Calculated properties

r²SCAN predicts that Ca2TiNi3As4 (#115) has a Ca 3d contribution to N(E_F) in states per eV per Ca atom of 0.15, a Ti 3d contribution to N(E_F) in states per eV per Ti atom of 1.49, a Ni 3d contribution to N(E_F) in states per eV per Ni atom of 0.39, an As 4s contribution to N(E_F) in states per eV per As atom of 0.025 and an As 4p contribution to N(E_F) in states per eV per As atom of 0.14.

r²SCAN gives CoNi2B (#63) a Co 3d contribution to N(E_F) in states per eV per Co atom of 1.02, a Ni 3d contribution to N(E_F) in states per eV per Ni atom of 0.64 and a B 2p contribution to N(E_F) in states per eV per B atom of 0.19.

r²SCAN gives Sc2TiZn3 (P4/mmm) a Sc 3d contribution to N(E_F) in states per eV per Sc atom of 0.92, a Ti 3d contribution to N(E_F) in states per eV per Ti atom of 0.70 and a Zn 3d contribution to N(E_F) in states per eV per Zn atom of 0.013.

r²SCAN predicts that YZrAs (#129) has an Y 4d contribution to N(E_F) in states per eV per Y atom of 0.77, a Zr 4d contribution to N(E_F) in states per eV per Zr atom of 0.67, an As 4s contribution to N(E_F) in states per eV per As atom of 0.006 and an As 4p contribution to N(E_F) in states per eV per As atom of 0.038.

r²SCAN gives Ca3Ni7Ga2 (#166) a Ca 3d contribution to N(E_F) in states per eV per Ca atom of 0.24, a Ni 3d contribution to N(E_F) in states per eV per Ni atom of 0.66, a Ga 4s contribution to N(E_F) in states per eV per Ga atom of 0.056 and a Ga 4p contribution to N(E_F) in states per eV per Ga atom of 0.44.

r²SCAN predicts that Mg2Ni3Ge (#194) has a Ni 3d contribution to N(E_F) in states per eV per Ni atom of 0.46, a Ge 4s contribution to N(E_F) in states per eV per Ge atom of 0.048 and a Ge 4p contribution to N(E_F) in states per eV per Ge atom of 0.38.

r²SCAN predicts that B2 LuZn (Pm-3m) has a Lu 5d contribution to N(E_F) in states per eV per Lu atom of 0.98, a Lu 4f contribution to N(E_F) in states per eV per Lu atom of 0.001 and a Zn 3d contribution to N(E_F) in states per eV per Zn atom of 0.019.

r²SCAN gives Ba2NiAgN (P4/mmm) a Ba 5d contribution to N(E_F) in states per eV per Ba atom of 0.44, a Ni 3d contribution to N(E_F) in states per eV per Ni atom of 0.52, an Ag 4d contribution to N(E_F) in states per eV per Ag atom of 0.015 and a N 2p contribution to N(E_F) in states per eV per N atom of 0.26.

r²SCAN gives Zr2CuAs (#38) a Zr 4d contribution to N(E_F) in states per eV per Zr atom of 0.90, a Cu 3d contribution to N(E_F) in states per eV per Cu atom of 0.15, an As 4s contribution to N(E_F) in states per eV per As atom of 0.006 and an As 4p contribution to N(E_F) in states per eV per As atom of 0.046.

r²SCAN gives Mn2ZnC (R3m) a Mn 3d contribution to N(E_F) in states per eV per Mn atom of 0.42, a Zn 3d contribution to N(E_F) in states per eV per Zn atom of 0.010 and a C 2p contribution to N(E_F) in states per eV per C atom of 0.083.

r²SCAN predicts that Ba2CaPd2 (#71) has a Ba 5d contribution to N(E_F) in states per eV per Ba atom of 0.68, a Ca 3d contribution to N(E_F) in states per eV per Ca atom of 0.32 and a Pd 4d contribution to N(E_F) in states per eV per Pd atom of 0.12.

r²SCAN predicts that MgPt3Zn2 (P4/mmm) has a Pt 5d contribution to N(E_F) in states per eV per Pt atom of 0.15 and a Zn 3d contribution to N(E_F) in states per eV per Zn atom of 0.008.

r²SCAN predicts that NbV5Rh2 (#115) has a Nb 4d contribution to N(E_F) in states per eV per Nb atom of 0.36, a V 3d contribution to N(E_F) in states per eV per V atom of 0.62 and a Rh 4d contribution to N(E_F) in states per eV per Rh atom of 0.27.

r²SCAN+rVV10 gives Rb3Pu3SnSe8 (#166) a Pu 6d contribution to N(E_F) in states per eV per Pu atom of 0.091, a Pu 5f contribution to N(E_F) in states per eV per Pu atom of 2.34, a Sn 5s contribution to N(E_F) in states per eV per Sn atom of 0.26, a Sn 5p contribution to N(E_F) in states per eV per Sn atom of 0.018 and a Se 4p contribution to N(E_F) in states per eV per Se atom of 0.071.

r²SCAN gives Pd6GaBi (P4/mmm) a Pd 4d contribution to N(E_F) in states per eV per Pd atom of 0.30, a Ga 4s contribution to N(E_F) in states per eV per Ga atom of 0.087, a Ga 4p contribution to N(E_F) in states per eV per Ga atom of 0.039, a Bi 6s contribution to N(E_F) in states per eV per Bi atom of 0.004 and a Bi 6p contribution to N(E_F) in states per eV per Bi atom of 0.10.

r²SCAN gives Sc6SnAs2Se3 (#12) a Sc 3d contribution to N(E_F) in states per eV per Sc atom of 0.62, a Sn 5s contribution to N(E_F) in states per eV per Sn atom of 0.003, a Sn 5p contribution to N(E_F) in states per eV per Sn atom of 0.22, an As 4s contribution to N(E_F) in states per eV per As atom of 0.003, an As 4p contribution to N(E_F) in states per eV per As atom of 0.055 and a Se 4p contribution to N(E_F) in states per eV per Se atom of 0.064.